{"formula": "an O vacancy near the interface of amorphous HfO2 on amorphous In2O3", "case": "0.3 Å into the amorphous In2O3 from interface 2, total charge +1, reaction: H in the O vacancy → the vacancy + H on a nearby anion", "xc": "HISS", "remark": "one path at one site in one model; not checked against measurements", "forward activation energy [eV]": 1.79}
{"formula": "triply O-backbonded Si dangling bond near the interface of nitrogen-incorporated SiO2 on Si(001)", "case": "5.8 Å into the amorphous SiO2 from interface 1, total charge 0, reaction: Si• + H2 → Si-H + H", "xc": "RPBE", "remark": "one path at one site in one model; the same calculation in HSE06 missed its lab check", "forward activation energy [eV]": 0.43, "back-reaction barrier, Eb,rev [eV]": 0.13, "energy of reaction (final minus initial state) [eV]": 0.29}
{"formula": "near-interface oxygen vacancy in a-Al2O3/a-In3GaZn2O8", "case": "1.3 Å into the amorphous In3GaZn2O8 from interface 1, total charge +2, reaction: H in the O vacancy + H on a nearby anion → the vacancy + H2", "xc": "HSE", "remark": "one path at one site in one model; not checked against measurements", "forward activation energy [eV]": 1.19, "back-reaction barrier, Eb,rev [eV]": 0.59, "energy of reaction (final minus initial state) [eV]": 0.61}
{"formula": "Si₂Ge-back-bonded Ge dangling bond near the interface of SiO2 with strain-free Si0.25Ge0.75(001)", "case": "1.4 Å into the Si0.25Ge0.75 from interface 1, total charge +1, reaction: Ge-H + H in a bond of the channel → bare Ge + H2", "xc": "HISS", "remark": "one path at one site in one model; the reactants have a lower arrangement; the same calculation in HSE06 missed its lab check", "forward activation energy [eV]": 0.95, "energy of reaction (final minus initial state) [eV]": -0.01}
{"formula": "an O vacancy near the interface of amorphous La2O3 on amorphous SiO2", "case": "6.1 Å into the amorphous La2O3 from interface 1, total charge +1, reaction: H in the O vacancy → the vacancy + H on a nearby anion", "xc": "r²SCAN", "remark": "one path at one site in one model; a lower spin state wasn't relaxed; not checked against measurements", "forward activation energy [eV]": 2.31, "back-reaction barrier, Eb,rev [eV]": 0.53, "energy of reaction (final minus initial state) [eV]": 1.78}
{"formula": "regular Ga–O bond near the interface between amorphous InGa3Zn2O8 and amorphous HfO2 on top of it", "case": "2.2 Å into the amorphous InGa3Zn2O8 from interface 1, total charge 0, reaction: Ga-O + H2O → Ga-OH + H-O", "xc": "r²SCAN", "remark": "one path at one site in one model; may include a change elsewhere in the stack; not checked against measurements", "forward activation energy [eV]": 0.55, "back-reaction barrier, Eb,rev [eV]": 0.54, "energy of reaction (final minus initial state) [eV]": 0.01}
{"formula": "Si DB (back bonds: 2 Ge, 1 O) near the HfO2/SiO2/Si0.75Ge0.25(001) interface (Si0.75Ge0.25 pseudomorphic to Si)", "case": "0.4 Å into the Si0.75Ge0.25 from interface 4, the lower (001) face of Si0.75Ge0.25 against SiO2, total charge 0, reaction: Si-H + HF → Si-F + H2", "xc": "r²SCAN", "remark": "one path at one site in one model; not checked against measurements", "forward activation energy [eV]": 1.93}
{"formula": "an O vacancy near the interface of monoclinic HfO2(001) on amorphous SiO2", "case": "6.0 Å into the amorphous SiO2 from interface 1, total charge 0, reaction: Si-Si + H2O → Si-OH + H-Si", "xc": "r2SCAN+rVV10", "remark": "one path at one site in one model; may include a change elsewhere in the stack; not checked against measurements", "forward activation energy [eV]": 1.80, "back-reaction barrier, Eb,rev [eV]": 2.45, "energy of reaction (final minus initial state) [eV]": -0.66}